Simulation summary

With r²SCAN, we obtain for GaCuMg (P-62m, hexagonal) a ρab (phonon-limited, 300 K) of 15.56 micro-ohm cm, a ρc (phonon-limited, 300 K) of 8.141 micro-ohm cm, a dimensionless electron–phonon coupling λel-ph of 0.433 and an electronic mean free path ℓ at 300 K of 10.78 nm.

Calculations on TaNbC (Fmmm) with r2SCAN+SOC yield a ΔHf of -0.22 eV per atom.

Calculations on Ni₄PtPdFe₂B₄ (Amm2, orthorhombic) with GGA-PBEsol yield a magnetic moment per atom of 0.31 Bohr magnetons per atom.

Calculations on GaV₆Sb (Pm-3, cubic) with SOGGA11 yield a volume of 15.2 Å3/atom.

Calculations on SnSSe (I2₁2₁2₁, orthorhombic) (using the GeSSe cell parameters) with r²SCAN yield an average nearest-neighbor distance ⟨dNN⟩ of 2.434 angstrom and a mean bond length between the Sn site and its 4 nearest neighbours of 2.452 angstrom.

With HSE, we obtain for BaMgAl (I4/mmm) (+1% uniaxial strain along [110]) a lowest zone-center optical phonon frequency (negative if imaginary) of 68.70 1/cm.

With GGA-PBEsol, we obtain for Fe₂YSi₂ (Fmmm, orthorhombic) an average DOS within approximately ±0.4 eV of the Fermi level of 0.929 states/eV per atom and an ω_max(Γ) of the simulation cell of 432.9 1/cm.

With GGA-PBEsol, we obtain for GaCsTe₂ (P-1, triclinic) a ΔHf of -0.70 eV per atom.